First-principles data

1. bare amorphous InGaZnO₄ substrate, surface Zn atom (bonded to 3 O, and to Cl of the adsorbate; 1.7 Å below the adsorbate-free surface's top heavy atom) beside reacted SiCl4 (split into Cl3Si (on O and Zn) and Cl (on Ga)), adsorption density 0.86 nm⁻²: HSE06 ΔSCF on r2SCAN+rVV10 geometries (remark: its lab check passed, but had no case like this; one small patch, and a learned potential made the glass; other products may be lower) XPS chemical shift of Zn 2p3/2 from the substrate component 0.49 eV